Calculated properties

Within HSE, CsCaIBr2 (P4/mmm, No. 123) is found to have a theoretical band-gap energy of 5.27 eV.
Within PET-MAD-S 1.6 (machine-learned potential), Cd3Hg3Se2Te4 (P3m1, No. 156) is found to have a compression modulus of 41 GPa.
PbMgSeTe (P3m1, No. 156) was studied in LDA, where its average volume per atom equals 32.9 Å3/atom.
Within GGA-PBE, vacancy-ordered double perovskite cesium hexaiodoplatinate is found to have a polycrystalline Poisson's ratio ν (Hill average) of 0.297, a longitudinal acoustic velocity (polycrystalline average) of 2.032 km/s, a transverse sound velocity vt of the polycrystalline aggregate of 1.092 km/s and a Debye characteristic temperature from elastic data of 104.7 K.